When free-standing monolayer 1H-MoS2 with a 21.8°, Mo-Mo-bonded 5-7 tilt boundary and one adsorbed Pb atom (where the adatom comes to rest) is calculated with r2SCAN+rVV10, the Bader charge of Pb is 0.89 e, the Hirshfeld moment of Pb is 0.01 μB, the net spin moment is 0.0 μB, the shortest Pb-S distance is 2.84 Å and the shortest Pb-Mo distance is 3.07 Å.